| Compound | Symmetry | Method | Volume [Å^3/atom] |
|---|---|---|---|
| LiRhPd2Bi2 | P-3m1 | DFT-PBE | 19 |